crystal & symmetry & case & functional & result \\
\hline
Pt5InP & P4/mmm & - & r²SCAN & density of states within about 0.2 eV of the Fermi level 0.179 states/eV per atom \\
MoNbN$_2$ & P-6m2 & - & GGA-PBE & density of states within about 0.2 eV of the Fermi level 0.470 states/eV per atom; mean Fermi velocity 3.841 10⁵ m/s \\
Fe$_3$Co$_2$Ni & P4/mmm & (001)-plane biaxial strain: -1.5% & GGA-PBE & density of states within about 0.2 eV of the Fermi level 1.105 states/eV per atom; spin polarisation near the Fermi level -72.18 %; largest spin moment on one atom 2.772 μB; energy relative to the unstrained cell 2.369 meV/atom; mean in-plane stress, positive in tension -1.865 GPa \\
Cd2PdIn & F-43m & on the lattice of Mg2PdIn & r²SCAN & density of states within about 0.2 eV of the Fermi level 0.210 states/eV per atom; mean Fermi velocity 13.95 10⁵ m/s \\